Compound  Space group  System  Method  E_surf [J/m2]
PrTeCl  P4/nmm  (100) slab, slab thickness = 6.6 Å  PET-OMat-S (machine-learned potential)  0.33